{"compound": "MoNbAs3", "space_group": "C2/m", "method": "DFT-PBEsol", "bulk modulus [GPa]": 112}
{"compound": "Pt₃Fe₄ intermetallic", "space_group": "R3", "method": "DFT-PBEsol", "bulk modulus [GPa]": 220}
{"compound": "vacancy-ordered double perovskite rubidium hexachlorostannate", "space_group": "Fm3̄m", "system": "on the lattice of Cs2SnCl6", "method": "PET-OMat-S (machine-learned potential)", "bulk modulus [GPa]": 4}
{"compound": "Re3Si", "space_group": "Fm-3m", "system": "on the lattice of Ti3Si", "method": "DFT-r2SCAN", "bulk modulus [GPa]": 208}
{"compound": "Fe₂AsTe", "space_group": "P6₃/mmc", "method": "MACE-MPA-0 (machine-learned potential)", "bulk modulus [GPa]": 46}
{"compound": "Co₅Pt₂PdNi₂ intermetallic", "space_group": "P4/mmm", "method": "MACE-MPA-0 (machine-learned potential)", "bulk modulus [GPa]": 210}
{"compound": "CuInSTe", "space_group": "R3m", "method": "DFT-HSE06", "bulk modulus [GPa]": 56}
{"compound": "HfCo2Ga", "space_group": "P42/mmc", "method": "PET-OMat-S (machine-learned potential)", "bulk modulus [GPa]": 150}
{"compound": "BaMgAg₂Ta₂O₈", "space_group": "P3̄", "method": "SevenNet-0 (machine-learned potential)", "bulk modulus [GPa]": 74}
{"compound": "MnNi₂Ga₃ intermetallic", "space_group": "P4/mmm", "method": "MACE-MPA-0 (machine-learned potential)", "remark": "not the ground state", "bulk modulus [GPa]": 123}
{"compound": "Zr3CrSi4C8", "space_group": "P1", "method": "SevenNet-l3i5 (machine-learned potential)", "bulk modulus [GPa]": 181}
{"compound": "ZrTaTi₆ intermetallic", "space_group": "Amm2", "method": "DFT-r2SCAN", "bulk modulus [GPa]": 121}
{"compound": "Pb₄ZnSeTe₄", "space_group": "I4/mmm", "method": "SevenNet-l3i5 (machine-learned potential)", "bulk modulus [GPa]": 25}
{"compound": "Ag₁₂Al₅In intermetallic", "space_group": "P6̄2m", "method": "MACE-MPA-0 (machine-learned potential)", "bulk modulus [GPa]": 86}
{"compound": "Hf₄C₃S", "space_group": "Cmmm", "method": "MACE-MPA-0 (machine-learned potential)", "bulk modulus [GPa]": 223}
{"compound": "CoGa₂O₆ (cobalt gallium oxide)", "space_group": "Pnnm", "method": "PET-OMat-S (machine-learned potential)", "bulk modulus [GPa]": 111}